Computed values

compound & symmetry & system & method & remark & result & measured \\
\hline
CoNiSi₂ & Pmc2₁ & - & r2SCAN & - & mean atomic volume 12 Å³ per atom & - \\
anatase IrO₂ & I4₁/amd & (1 1 0) face, 8.2 Å film & LDA & - & workfunction 6.5 eV & - \\
epsilon-Bi₂O₃ & - & (0 0 1) face, 8.4 Å film & PBEsol & - & CBM depth below vacuum 4.7 eV & - \\
Pt2Si & Pnma & (010) surface, 3.6 Å film & WC & - & γ_surf 1.9 J/m² & - \\
Al₄TeSe₂S & P3m1 & - & PBEsol0 & - & calculated maximum gap around the Fermi energy 1.875 eV; calculated HOMO-LUMO gap 1.875 eV & - \\
MgHg3S2O2 & P3m1 & - & PW91 & doubtful: it includes the strain energy of another functional's geometry & alloy formation enthalpy from the P3m1 parent compounds MgHg₃O₄ and MgHg₃S₄ 74.95 meV atom⁻¹ & - \\
Mg₅In & P6̄2m & Si-on-In substitution, 1 in 6 & r2SCAN & - & a-axis lattice constant 5.476 Å; c lattice constant 5.097 Å; average nearest-neighbor distance at the 12-coordinate dopant site 3.093 Å; relative change in volume per atom -1.340 % & - \\
CoNiSi₄ & R3̄m & (112̄0) face, 3.8 Å film & PBE & - & workfunction 4.7 eV & - \\
Au2CuSn3 & P63/mcm & Ag substituting for Cu, 25% Ag & r2SCAN & - & D(E) averaged from about 0.4 eV below to about 0.4 eV above EF 0.336 states/eV per atom & - \\
CsNaAu2 & P4/mmm & - & PBEsol & doubtful: it includes the strain energy of another functional's geometry & E_form -0.1 eV atom⁻¹ & - \\
MgZnO₂ & P3m1 & N-on-O substitution (site 4 of 6), 16.7% N & PW91 & doubtful & calculated maximum gap around the Fermi energy 0.805 eV & Mg0.5Zn0.5O (alloy): band gap 4.5 eV (film, metastable solid solution) \\
InS & P6₃/mmc & nanosheet, 1 layer & PBE+D3(BJ) & - & ionization potential 6.4 eV & - \\